adsorption structure of SiF4 on bare, non-hydroxylated β-Ga2O3(010), coverage 0.73 per nm², reacted: split into SiF3 (on Ga and O) and F (on Ga), 1 Si-F bond opened; r2SCAN+rVV10 (remark: not checked against measurements; the surface is metastable, as it has a lower form; other products may be lower); reactive adsorption energy from the gas (negative if exothermic) -2.64 eV